Calculated properties

DFT-r2SCAN run on an In vacancy with added 3 H near the interface of amorphous HfO2 on amorphous In2O3, 3.0 Å into the amorphous In2O3 from interface 1 (remark: one site in one model; shallow levels aren't counted; includes a wider rearrangement of the stack) finished: equilibrium charge state for EF = E_VBM of a-In2O3 = 6 e, stable charge state at the CBM of amorphous In2O3 = 0.00 e